Within ωB97M-V//r2SCAN+rVV10, dicarbonyl(cyclopentadienyl)cobalt adsorbed on a full inhibitor layer of acetic acid (bound by AcOH + OH* → C2H3O2* + H2O; 0.7 per nm²) on methylated amorphous SiO2 with 2.8 × 10¹⁴ Si-CH3/cm² and 1.4 × 10¹⁴ OH/cm² (SiOCH model) (1.45 nm² cell) (remark: not checked against measurements; one patch of a glass that a learned potential made; the slab may have a lower form) is found to have a molecular adsorption energy (negative if bound) of -0.82 eV.
Within r2SCAN+rVV10, the reaction Ru(tmm)(CO)3 → Ru(tmm)(CO)2* + CO* (Ru(tmm)(CO)3 = tricarbonyl(trimethylenemethane)ruthenium) at a full inhibitor layer of aniline (bound by aniline → C6H6N* + ½ H2; 3.7 per nm²), less one molecule per cell, on clean Cu(110) surface (1.08 nm² cell) (remark: the inhibitors move aside, over an unknown barrier) is found to have a Bader charge of the reacting Ru atom at the transition state of 0.60 e and a Bader charge of the reacting C atom at the transition state of 0.88 e.
Within optB88-vdW//r2SCAN+rVV10, the reaction MoO2Cl2 → MoO2Cl* + Cl* at a full inhibitor layer of (dimethylamino)trimethylsilane (bound by SiMe3(NMe2) → SiC3H9* + C2H6N*; 1.2 per nm²), less one molecule per cell, on W(110) + (2×1)-O(3-fold hollow) at θ = 1/2 (1.70 nm² cell) (remark: not checked against measurements) is found to have a reaction energy (from the separated reactants to the adsorbed products) of -2.28 eV.
H2O adsorbed on a full inhibitor layer of trimethoxy(propyl)silane (bound by Si(nPr)(OMe)3 + H* → SiC5H13O2* + CH4O; 1.8 per nm²) on TiN(111) terminated by a full O overlayer where the next N plane would sit, with one H per three O (1.62 nm² cell) was studied in rev-vdW-DF2//r2SCAN+rVV10 (remark: r2SCAN+rVV10 missed its lab check on layers' densities and losses), where its molecular adsorption energy (negative if bound) equals -0.65 eV.
Within transition-state theory on ωB97M-V//r2SCAN+rVV10, the reaction Ru(tmm)(CO)3 → Ru(tmm)(CO)2* + CO (Ru(tmm)(CO)3 = tricarbonyl(trimethylenemethane)ruthenium) on pristine amorphous HfO2 (1.19 nm² cell, gas at 10 Pa) (remark: r2SCAN+rVV10 missed its lab check on sticking probabilities; one patch of a glass that a learned potential made; the adsorbed molecule has a nearly broken bond) is found to have a log10 of the net rate per site in s⁻¹, ignoring competing reactions (150 °C) of -3.3, a log10 of the net rate per site in s⁻¹, ignoring competing reactions (250 °C) of -2.9, a log10 of the net rate per site in s⁻¹, ignoring competing reactions (350 °C) of -2.5 and a log10 of the net rate per site in s⁻¹, ignoring competing reactions (450 °C) of -2.3.
Within transition-state theory on optB88-vdW//r2SCAN+rVV10, the reaction Ru(tmm)(CO)3 → C7H5O3Ru* + H* (by C-H scission; Ru(tmm)(CO)3 = tricarbonyl(trimethylenemethane)ruthenium) at a full inhibitor layer of butylsilane (bound by SiH3(nBu) → SiC4H10* + H2; 6.3 per nm²), less one molecule per cell, on bare Ru(0001) (1.57 nm² cell, gas at 10 Pa) (remark: not checked against measurements; from a constrained structure, not a true saddle; the final products' energy is unknown; the inhibitors move aside, over an unknown barrier; the reference layer relaxed to a lower form; with estimated vibrations) is found to have a log10 of the net rate per site in s⁻¹, ignoring competing reactions (150 °C) of -57.2, a log10 of the net rate per site in s⁻¹, ignoring competing reactions (250 °C) of -46.5 and a log10 of the net rate per site in s⁻¹, ignoring competing reactions (350 °C) of -39.2.